Within r2SCAN meta-GGA, Ti substituting for Cu at the Σ5 (310)[001] symmetric tilt grain boundary in θ-CuAl2 (segregant areal density 1.1 nm^-2) (remark: may include another fault beside the boundary; a lower, rearranged form isn't counted) is found to have a shortest Ti-Cu contact of 2.56 Å, a shortest Ti-Al contact of 2.66 Å and an expansion normal to the boundary relative to the clean boundary of 0.06 Å.